Calculated properties

| Formula | Space group | System | Theory | Remark | Result |
|---|---|---|---|---|---|
| HfCu4Zn intermetallic | F-43m, No. 216 | under uniaxial strain of -1.5% in the [110] direction | PBEsol | - | electronic density of states near the Fermi level (within about 0.2 eV) 0.195 states/eV per atom; strain energy per atom 1.949 meV atom⁻¹; uniaxial stress (tension positive) -3.084 GPa |
| Au2CuSn | Fm-3m | - | PBEsol | - | electronic density of states near the Fermi level (within about 0.2 eV) 0.267 states/eV per atom; average Fermi velocity 9.239 10⁵ m/s |
| cadmium telluride (CdTe) | I4/mmm, No. 139 | - | LDA | - | electronic density of states near the Fermi level (within about 0.2 eV) 0.338 states/eV per atom; average Fermi velocity 6.093 10⁵ m/s |
| chromium oxide (CrO) | P-62m, No. 189 | - | r²SCAN+SOC | not the ground state | electronic density of states near the Fermi level (within about 0.2 eV) 0.554 states/eV per atom; highest spin magnetic moment among all atomic sites 3.646 Bohr magnetons; maximum absolute m_orb over all atomic sites 0.058 Bohr magnetons |
| LaPd4Al3 | C2/m | -2% biaxial strain in the (0001) plane | TM | - | electronic density of states near the Fermi level (within about 0.2 eV) 0.523 states/eV per atom |
| LaIrPd intermetallic | Imma, No. 74 | (001) plane strained biaxially by +4.5% | r²SCAN+SOC | - | electronic density of states near the Fermi level (within about 0.2 eV) 0.575 states/eV per atom |
| zirconium sulfide (ZrS) | P4/nmm, No. 129 | - | HSE06 | - | electronic density of states near the Fermi level (within about 0.2 eV) 0.501 states/eV per atom |
| ScRhNiSn intermetallic | F-43m, No. 216 | - | BEEF-vdW | - | electronic density of states near the Fermi level (within about 0.2 eV) 0.717 states/eV per atom; average Fermi velocity 4.209 10⁵ m/s |
| AsS | P63mc | - | PBEsol+D3(BJ) | - | electronic density of states near the Fermi level (within about 0.2 eV) 0.842 states/eV per atom; average Fermi velocity 3.585 10⁵ m/s |
| Nb2V3Mo intermetallic | R-3m, No. 166 | (0001) plane strained biaxially by -3% | mBEEF | doubtful: the average over energy may be far from the value at the Fermi level itself, and can even change the other way | electronic density of states near the Fermi level (within about 0.2 eV) 0.712 states/eV per atom |
| AgBi intermetallic | Cmcm, No. 63 | - | optPBE-vdW | - | electronic density of states near the Fermi level (within about 0.2 eV) 0.456 states/eV per atom; average Fermi velocity 9.162 10⁵ m/s |
| Pd3NiAu2 | P4/mmm | - | LDA (VWN) | - | electronic density of states near the Fermi level (within about 0.2 eV) 1.005 states/eV per atom; spin polarisation of the electronic states near the Fermi level -51.13 %; highest spin magnetic moment among all atomic sites 0.825 Bohr magnetons |
| Y2Zn2Pb intermetallic | P4/mbm, No. 127 | - | HSEsol | doubtful | electronic density of states near the Fermi level (within about 0.2 eV) 0.305 states/eV per atom |
| vanadium molybdenum silicide (V3Mo3Si2) | R32, No. 155 | - | LDA | - | electronic density of states near the Fermi level (within about 0.2 eV) 0.427 states/eV per atom |
| Sc5Pt4Sn intermetallic | P4/mmm, No. 123 | - | HSE06 | - | electronic density of states near the Fermi level (within about 0.2 eV) 0.371 states/eV per atom |
| iron bromide (FeBr4) | I-42m, No. 121 | - | SOGGA11 | - | electronic density of states near the Fermi level (within about 0.2 eV) 0.985 states/eV per atom; spin polarisation of the electronic states near the Fermi level 99.97 %; highest spin magnetic moment among all atomic sites 3.164 Bohr magnetons |